Simulation summary

Ba3In2MoO9 (Immm) by DFT-r2SCAN -> electron band mass 3.00 m_e
CsAg$_2$InBr$_6$ (R3, #146) by r²SCAN+rVV10 -> electron band mass 0.35 m_e
C$_{19}$H$_{18}$ClNO (P$\bar{1}$, #2) by r²SCAN+rVV10 -> electron band mass 16.00 m_e
Dy$_2$O$_3$ (dysprosia) (P$\bar{3}$m1, #164) by DFT-r2SCAN -> electron band mass 0.81 m_e